1. Mg10Sb2Te7(23-1) surface (C2, no. 5): r²SCAN+rVV10 γ_surf 0.52 J/m2
2. Ba3Cu2Se2F4(101) surface (I4/mmm, no. 139): r2SCAN γ_surf 0.47 J/m2
3. IrPd2Sb3(011) surface (Pnma, no. 62): r2SCAN γ_surf 0.92 J/m2
4. Cu2AuPS4 (I-42m), (101) surface: r²SCAN+rVV10 γ_surf 0.38 J/m2
5. BaTi4O9(012) surface (Pmmn, no. 59): r2SCAN γ_surf 0.82 J/m2
6. SrAl2C2(011) surface (Fddd, no. 70): r2SCAN γ_surf 1.36 J/m2
7. LiAg2SbS4 (Pmn21), (120) surface: r²SCAN+rVV10 (remark: perhaps lowered by a distortion) γ_surf 0.33 J/m2
8. PtGaSi(01-18) surface (R-3m, no. 166): r2SCAN γ_surf 1.08 J/m2
9. Ta2WB2(111) surface (P4/mbm, no. 127): r2SCAN γ_surf 3.71 J/m2
10. CaAu8Al4 (I4/mmm), (111) surface: r2SCAN γ_surf 0.97 J/m2
11. Ba3Fe2Ta6O21 (C2/c), (10-1) surface: r²SCAN+U γ_surf 1.03 J/m2
12. La3AlN (P63/mmc), (10-13) surface: r2SCAN γ_surf 0.94 J/m2
13. TlIn7Ga16N24(010) surface (Pm, no. 6): r2SCAN γ_surf 1.68 J/m2
14. La2Ta2C3(001) surface (C2/m, no. 12): r2SCAN γ_surf 1.23 J/m2
15. ordered Zr0.5Ti0.5N(10-10) surface (P63/mmc, no. 194): r2SCAN γ_surf 2.06 J/m2
16. Nb3I6F (Cmce), (111) surface: r²SCAN+rVV10 γ_surf 0.19 J/m2
17. ScAg2In(110) surface (Fm-3m, no. 225): r2SCAN γ_surf 1.18 J/m2
18. Hf3Co2CuInSb2(051) surface (Imm2, no. 44), NM calculation: r2SCAN (remark: may be polar) γ_surf 1.91 J/m2
19. BeSiN2(100) surface (P41212, no. 92): r2SCAN γ_surf 1.85 J/m2
20. CsHfTe2 (R-3m), (0001) surface: r²SCAN+rVV10 γ_surf 0.41 J/m2
21. Rh8CdZn7Sb8(100) surface (Immm, no. 71): r²SCAN+rVV10 γ_surf 1.16 J/m2
22. SrLaZnNbO6(102) surface (P21, no. 4): r2SCAN γ_surf 1.20 J/m2
23. Ti9GeAs8(11-20) surface (P-6m2, no. 187): r²SCAN+rVV10 γ_surf 1.74 J/m2
24. YHfTaB6(20-21) surface (P-6m2, no. 187): r2SCAN γ_surf 2.84 J/m2
25. Cs2La4Th2Ge5Se7(001) surface (P1, no. 1): r2SCAN γ_surf 0.21 J/m2
26. La4NiCd(110) surface (F-43m, no. 216), NM calculation: r2SCAN γ_surf 0.88 J/m2
27. GdFeSc30Te16Se32(010) surface (Pmm2, no. 25): r²SCAN+rVV10 γ_surf 0.50 J/m2
28. Cu2O(401) surface (C2/m, no. 12): r²SCAN+U+rVV10 γ_surf 0.75 J/m2
29. Co3Rh3Al2 (P4/mmm), (104) surface: r2SCAN γ_surf 2.19 J/m2
30. Ba2CeO4(010) surface (Pbam, no. 55): r2SCAN γ_surf 0.80 J/m2
31. NiCrO4(011) surface (Cmcm, no. 63): r2SCAN γ_surf 0.61 J/m2
32. Sc2Re3Os(10-12) surface (P63/mmc, no. 194): r2SCAN γ_surf 2.68 J/m2